DFT results

Crystal, System, Functional, Remark, Result
clean Ru(0001) surface, "tricarbonyl(trimethylenemethane)ruthenium adsorbed on a full inhibitor layer of benzotriazole (bound by benzotriazole → C6H5N3*; 1.9 per nm²), less one molecule per cell,, in-plane cell area 1.57 nm²", transition-state theory on rev-vdW-DF2//r²SCAN+rVV10, not checked against measurements; with estimated vibrations, Arrhenius activation energy of molecular desorption at 250 °C 3.11 eV; log10 of the molecular desorption rate constant in s⁻¹ at 150 °C -18.9; log10 of the molecular desorption rate constant in s⁻¹ at 250 °C -11.8; log10 of the molecular desorption rate constant in s⁻¹ at 350 °C -7.0
bare W(110), "ethanol adsorbed, 1.13 nm² cell", transition-state theory on r²SCAN+rVV10, -, Arrhenius activation energy of molecular desorption at 250 °C 1.04 eV; log10 of the pre-exponential factor for molecular desorption in s⁻¹ at 250 °C 16.3; log10 of the molecular desorption rate constant in s⁻¹ at 150 °C 4.0; log10 of the molecular desorption rate constant in s⁻¹ at 250 °C 6.3; log10 of the molecular desorption rate constant in s⁻¹ at 350 °C 7.9; log10 of the molecular desorption rate constant in s⁻¹ at 450 °C 9.1
clean TiN(100), "trimethoxy(phenyl)silane adsorbed, in-plane cell area 1.16 nm²", transition-state theory on optB88-vdW//r²SCAN+rVV10, not checked against measurements; crowded by its periodic images, Arrhenius activation energy of molecular desorption at 250 °C 2.20 eV; log10 of the molecular desorption rate constant in s⁻¹ at 150 °C -3.4; log10 of the molecular desorption rate constant in s⁻¹ at 250 °C 1.6; log10 of the molecular desorption rate constant in s⁻¹ at 350 °C 5.0; log10 of the molecular desorption rate constant in s⁻¹ at 450 °C 7.4
amorphous TiO₂ surface bearing 4.1 OH groups per nm², "H2 adsorbed on a full inhibitor layer of butylphosphonic acid (bound by BuPO3H2 + OH* → PC4H10O3* + H2O; 3.4 per nm²), in-plane cell area 1.46 nm²", transition-state theory on rev-vdW-DF2//r²SCAN+rVV10, r2SCAN+rVV10 missed its lab check on layers' densities and losses; one patch of a glass that a learned potential made, Arrhenius activation energy of molecular desorption at 250 °C 0.01 eV; log10 of the molecular desorption rate constant in s⁻¹ at 150 °C 12.0; log10 of the molecular desorption rate constant in s⁻¹ at 250 °C 12.0; log10 of the molecular desorption rate constant in s⁻¹ at 350 °C 12.0; log10 of the molecular desorption rate constant in s⁻¹ at 450 °C 12.0
"a-Si₂N₂O with NH₂, OH and NH surface densities of 1.7, 3.4 and 3.4 nm⁻²", "(tert-butyl)phosphine adsorbed, in-plane cell area 1.18 nm²", transition-state theory on ωB97M-V//r²SCAN+rVV10, not checked against measurements; one patch of a glass that a learned potential made; the slab has a lower form, Arrhenius activation energy of molecular desorption at 250 °C 0.46 eV; log10 of the molecular desorption rate constant in s⁻¹ at 150 °C 10.6; log10 of the molecular desorption rate constant in s⁻¹ at 250 °C 11.7; log10 of the molecular desorption rate constant in s⁻¹ at 350 °C 12.4; log10 of the molecular desorption rate constant in s⁻¹ at 450 °C 12.8
clean Mo(110) surface, "hexamethyldisilazane adsorbed, in-plane cell area 1.12 nm²", transition-state theory on rev-vdW-DF2//r²SCAN+rVV10, this method missed its lab check on desorption, Arrhenius activation energy of molecular desorption at 250 °C 0.85 eV; log10 of the molecular desorption rate constant in s⁻¹ at 150 °C 9.4; log10 of the molecular desorption rate constant in s⁻¹ at 250 °C 11.3; log10 of the molecular desorption rate constant in s⁻¹ at 350 °C 12.6
amorphous HfO₂ surface bearing 6.7 OH groups per nm², "tetrakis(dimethylamido)hafnium adsorbed on a full inhibitor layer of butylamine (bound by BuNH2 + OH* → C4H10N* + H2O; 4.2 per nm²), less one molecule per cell,, in-plane cell area 1.19 nm²", transition-state theory on optB88-vdW//r²SCAN+rVV10, "not checked against measurements; one patch of a glass that a learned potential made; the adsorbed precursor has a lower state, perhaps behind a barrier; with estimated vibrations", Arrhenius activation energy of molecular desorption at 250 °C 1.02 eV; log10 of the molecular desorption rate constant in s⁻¹ at 150 °C 6.9; log10 of the molecular desorption rate constant in s⁻¹ at 250 °C 9.3; log10 of the molecular desorption rate constant in s⁻¹ at 350 °C 10.8
Cu₂O(100) with 5.6×10¹⁴ cm⁻² bridging OH (copper native oxide model), "butanal adsorbed, in-plane cell area 1.43 nm²", transition-state theory on optB88-vdW//r²SCAN+rVV10, not checked against measurements, Arrhenius activation energy of molecular desorption at 250 °C 0.65 eV; log10 of the molecular desorption rate constant in s⁻¹ at 150 °C 9.0; log10 of the molecular desorption rate constant in s⁻¹ at 250 °C 10.5; log10 of the molecular desorption rate constant in s⁻¹ at 350 °C 11.5; log10 of the molecular desorption rate constant in s⁻¹ at 450 °C 12.2